Computed values

Q: What does rSCAN give for δ-NNb (at a pressure of 1.5 GPa) (remark: doubtful: it includes the strain energy of another functional's geometry)?
A: The enthalpy relative to the P63/mmc structure is -17.07 meV/atom.

Q: What does r2SCAN give for hcp Mn in P63/mmc (at 10 GPa, started as hcp) (remark: doubtful: it includes the strain energy of another functional's geometry)?
A: The enthalpy relative to the P63/mmc structure is -5.64 meV/atom.